DFT results

Within DFT-PBEsol, a (1 0 0) slab of CuCo in P4/nmm (3.6 Å film) is found to have a mean NN distance of 2.357 Å, an extent of the slab's atomic coordinates along the surface normal of 2.163 Å and a closest atom–atom distance of 2.280 Å.
A (1 0 0) slab of CaK2Br4 in C2/m (12.2 Å film) was studied in DFT-PBEsol, where its EA equals 1.82 eV.